Simulation summary

Zr3RhCu2Al3 in P31m
functional: mTASK
D(E) averaged from about 0.4 eV below to about 0.4 eV above E$_F$: 0.609 states/eV per atom